Calculated properties

* Si(100)-(2×1) with every dimer capped by one OH and one H, the OH groups aligned on one side of the row, C atom (bonded to 2 H, N and C; one of 4 alike) of intact adsorbed Hf(NEtMe)4, coverage = 0.42/nm2: r2SCAN+rVV10 (remark: the surface is metastable, as it has a lower form; at best metastable, as a reacted form is lower) C-H bond distance 1.10 angstrom, C-N bond distance 1.47 angstrom, interatomic distance between bonded C atoms 1.52 angstrom, perpendicular height above the outermost heavy atom of the adsorbate-free substrate 3.0 angstrom
* a-GaZnO (Ga:Zn = 2:1), O atom (bonded to 2 Ga and 1 Zn; 2.61 Å from the defect) at interstitial H (charge -1; as H on metal; nearest metals Ga at 1.6 Å, Zn at 2.1 Å, Ga at 2.3 Å, Ga at 2.9 Å and Ga at 3.1 Å): DFT (r2SCAN) (remark: such values missed their lab check; a learned potential made the glass; usually not the lowest form at this charge; includes a lasting rearrangement of the glass) electric quadrupole coupling constant C_Q of the O-17 nucleus 2.94 MHz, asymmetry parameter of the nuclear quadrupole interaction 0.66
* second intermediate in the aqueous cleavage of the Si-Si bond of SiH(OSiH3)2-SiH3 (a cluster model of silicon's native oxide) by OH⁻ with N(CH3)4⁺, 3 further explicit waters, etchant at 1 mol/L, its parts already together, associative path; at this point: with the bond broken and a new group on the center: B3LYP-D4/C-PCM distance between the central Si and the leaving Si 4.663 angstrom
* Lu-substituted GaN in the layered hexagonal phase, kept flat, with Lu at 33.3% cation-site occupancy, epitaxially strained to the (0001) plane of the wurtzite phase at +1% biaxial strain, single Ga32Lu16N48 SQS: HSE06 on r2SCAN+rVV10 geometries (remark: not checked against measurements) ΔE vs. wurtzite film 312.9 meV per formula unit